{"formula": "hexagonal Gd2Re3Os", "sg": "P63/mmc", "xc": "DFT (r2SCAN)", "density [g/cm³]": 15.84, "energy above competing phases [meV/atom]": 0, "cohesive energy [eV/atom]": 6.64, "states at Fermi level [per eV per atom]": 0.89}
{"formula": "hexagonal SrPd2In", "sg": "P63/mmc", "xc": "DFT (r2SCAN)", "volume [Å³/atom]": 23.7}
{"formula": "trigonal Sr2Bi2Se5 (0001) surface", "sg": "P-3m1", "xc": "the study of adsorption in HSE06+D4 (starting from r2SCAN+rVV10's structures)", "adsorption energy of CO by HSE06+D4 [eV]": -0.06}
{"formula": "tetragonal Ba16Zr7VO32", "sg": "P4/mmm", "xc": "r2SCAN0", "formation energy [eV/atom]": -3.38}
{"formula": "rhombohedral Er3Mn2Co7 (11-26) surface", "sg": "R-3m", "xc": "DFT (r2SCAN)", "work function [eV]": 3.63}
{"formula": "tetragonal CaPtP", "sg": "I41md", "xc": "DFT (r2SCAN)", "magnetic moment [μB/atom]": 0.00}
{"formula": "cubic Ag3VS4", "sg": "P-43m", "xc": "r2SCAN+rVV10", "energy of the cheapest swap of two unlike atoms [eV]": 1.88}
{"formula": "rhombohedral As2SeS2 (10-14) surface", "sg": "R-3m", "xc": "r2SCAN+rVV10", "remark": "perhaps lowered by a distortion", "surface energy [J/m2]": 0.23}
{"formula": "wurtsalt ZnZrN2", "xc": "DFT (r2SCAN)", "magnetic moment [μB/atom]": 0.00}
{"formula": "Ca2MnF6", "sg": "P42/mnm", "xc": "r2SCAN+U+rVV10", "remark": "the magnetic order is undecided", "largest atomic moment [μB]": 4.27, "magnetisation [T]": 0.44, "lead of parallel spins over the best other order [meV per magnetic atom]": 0.0}
{"formula": "trigonal Sc2Mg2N", "sg": "P-3m1", "xc": "DFT (r2SCAN)", "remark": "the magnetic order is undecided", "magnetic moment [μB/atom]": 0.18}
{"formula": "V2In", "sg": "P4/nmm", "xc": "DFT (r2SCAN)", "volume [Å³/atom]": 16.9}